HfPdAgAl (110) in F$\bar{4}$3m, film thickness 11.4 Å / r2SCAN+D3(BJ)-ATM+SOC / density of states within about 0.2 eV of the Fermi energy: 0.498 states/eV per atom
Ti$_3$Te$_4$ in C2/m / MVS / density of states within about 0.2 eV of the Fermi energy: 0.891 states/eV per atom
NiCu$_2$Sn$_4$ in C2/m / HSEsol / density of states within about 0.2 eV of the Fermi energy: 0.269 states/eV per atom
Ni$_2$CuAl (100) in I$\bar{4}$m2, film thickness 5.3 Å / optB88-vdW / density of states within about 0.2 eV of the Fermi energy: 0.760 states/eV per atom